Simulation summary

| formula | space group | system | method | remark | result | experiment |
|---|---|---|---|---|---|---|
| (10-11) Hf2Zr3N4 surface | P-3m1 | 5.4 Å film | r²SCAN | - | DOS within ~0.2 eV of EF 0.539 states/eV per atom | - |
| ordered Ta0.25Nb0.75P | Cm | - | PET-OMAD-S (machine-learned potential) | - | bulk modulus B0 172 GPa | - |
| Ru2Rh3CoAl6 | I4/mmm | neutral Ru-on-Al antisite (next to 2 Co, 4 Rh and 2 Ru), 24-atom cell | HSE06 | doubtful | total magnetic moment per cell 4.429 Bohr magnetons | - |
| MgNiP2O7 | C2 | As substituting for O (site 1 of 4), 1 in 21 | WC | - | computed HOMO-LUMO gap 0.593 eV | - |
| Ag9AuSn4 | P1 | far pair | HSE06 | doubtful: it includes the strain energy of another functional's geometry | pair binding energy (negative = bound) 0.000 eV | - |
| (100) BaMgAsF surface | P4/nmm | 8.7 Å film | r²SCAN+SOC | - | CBM depth below vacuum 2.2 eV | - |
| FePt4Pd4 | I4/mmm | (110) surface, 5.8 Å film | PBEsol | - | net spin moment 0.5 μ_B/atom | - |
| Hf2Nb2WC5 | R3m | Ge_C defect (next to 6 Hf), 1 in 20 | r²SCAN | - | a-axis length 3.224 angstrom; c 39.48 angstrom; mean distance between the dopant and its 6 nearest neighbours 2.465 angstrom; relative change in volume per atom 2.996 % | - |
| (110) TaN surface | I41md | 17.4 Å film | HSE06 | - | computed lowest direct bandgap 1.019 eV | - |
| In2GaSb3 | C2/m | - | PET-OMAD-S (machine-learned potential) | - | formation enthalpy 0.0 eV atom⁻¹ | - |
| RbNiBr3 | P63/mmc | F_i (q = 0) defect, 30-atom cell | HSE06 | not the ground state | computed widest DOS gap near the Fermi level EF 2.423 eV; computed HOMO-LUMO gap 0.228 eV; total magnetic moment per cell 11 Bohr magnetons; largest local magnetic moment (spin contribution) 1.603 Bohr magnetons | - |
| La3Ag2 | Fmmm | - | r²SCAN | - | DOS within ~0.4 eV of EF 1.116 states/eV per atom; isotropic shear modulus μ (Hill approximation) 17.89 GPa; VRH Young's modulus 46.16 GPa; VRH Poisson's ratio 0.290; polycrystalline longitudinal sound velocity 2.918 km/s; aggregate shear-wave velocity VS 1.587 km/s | - |
| Ba2MgAu | - | (110) film, about 8 Å thick (on the ordered crystal's own axes), with Ni for the outermost Au | MGGAC | - | vacuum work function 2.3 eV | - |
| Ra2CuPoO6 | Fm-3m | - | mBEEF | - | DOS within ~0.4 eV of EF 0.285 states/eV per atom | - |
| Ti2MoSb | P4/mmm | - | PBEsol | - | Debye temperature from elastic constants 386.1 K | - |
| Pt2In3 | P-3m1 | - | HSE06 | - | DOS within ~0.4 eV of EF 0.202 states/eV per atom | - |
| (110) Ba4P2O surface | Cmce | 13.0 Å film | r²SCAN | - | CBM depth below vacuum 1.2 eV | - |
| stishovite (SiO2) | - | (001) facet, 9.4 Å film | MVS | - | CBM depth below vacuum 3.3 eV | SiO2 (amorphous): electron affinity = 0.9 eV (300 K, approximate) |
| Zr5TaSb2 | C2/c | Pb_Sb defect, 1 in 8 | r²SCAN+SOC | - | DOS within ~0.4 eV of EF 0.779 states/eV per atom | - |
| (11-20) NaFeH3 surface | P63/mmc | 7.5 Å film | r²SCAN | doubtful: it includes the strain energy of another functional's geometry | specific surface energy 0.4 J m⁻² | - |
| Ni2Cu3Al3 | P-62m | (10-10) surface, 11.2 Å film | HSEsol | doubtful: it includes the strain energy of another functional's geometry | specific surface energy 2.2 J m⁻² | - |
| In2SiO5 | P-1 | Si_i (q = 0) defect, 32-atom cell, from the pure elements | r²SCAN | - | formation enthalpy 3.4 eV | - |
| TiVAl2 | I4/mmm | - | MVS | - | DOS within ~0.2 eV of EF 0.604 states/eV per atom; mean Fermi velocity ⟨vF⟩ 3.687 10⁵ m/s | - |
| GaVO4 | Cmcm | (110) surface, 13.8 Å film | HSE06 | - | computed lowest direct bandgap 1.744 eV | - |
| IrInO4 | I41md | - | SCAN | - | DOS within ~0.4 eV of EF 0.515 states/eV per atom | - |
| Ni5Ga2Sb | I4/mmm | neutral Sb-on-Ga antisite, 32-atom cell, from the pure elements | r²SCAN | - | formation enthalpy 1.8 eV | - |
| (110) Si2CGe surface | Fmm2 | 9.7 Å film | LDA | - | CBM depth below vacuum 4.6 eV | - |
| PbO | P63mc | freestanding sheet, 4 layers | rVV10 | doubtful | CBM depth below vacuum 2.7 eV | - |
| (110) MgIrCoAl surface | F-43m | 12.6 Å film | HSE06 | - | computed bandgap 0.0 eV | - |
| D03 Fe3Ga | Fm-3m | Hg substituting for Ga, 1 in 8 | LDA | doubtful: it includes the strain energy of another functional's geometry | substitution energy E_sub 2.4 eV | - |
| W2Mo2GeSi7 | Cm | neutral Si vacancy (next to 2 Mo, 5 Si and 3 W), 36-atom cell, from the pure elements | PBEsol | - | formation enthalpy 3.0 eV | - |
| RuB2 | - | slab model of the (110) surface, about 7 Å thick | r²SCAN | - | DOS within ~0.2 eV of EF 0.319 states/eV per atom | - |